Calculated properties

Crystal, System, Functional, Remark, Lowest of the three local vibrational mode (LVM) frequencies of Ar in the frozen host [cm^-1], Intermediate of the three vibrational eigenfrequencies of the Ar atom in a static host [cm^-1], ν_max of the three Ar modes (host fixed) [cm^-1]
an extra Ar atom in amorphous Ti37Al27C36, "in one cell, at the most stable site, with nearby atoms Ti 2.67, C 2.85, Al 2.89, Ti 2.89, Ti 3.12 Å away", r2SCAN meta-GGA, "a most stable site has a host atom moved to another place, and a lower one may have been missed; a learned potential made the glass", 161, 189, 200
additional Ar atom in a-WSi₂, "in one cell, at the most stable site, with nearby atoms Si 2.72, Si 2.78, Si 2.86, Si 2.92, Si 3.05, Si 3.13, Si 3.37, W 3.37, Si 3.40, Si 3.42, Si 3.43, W 3.44, W 3.63, W 3.70, W 3.72, W 3.73, W 4.07, W 4.19 Å away", r2SCAN meta-GGA, "a most stable site has a host atom moved to another place, and a lower one may have been missed; a learned potential made the glass", 165, 186, 283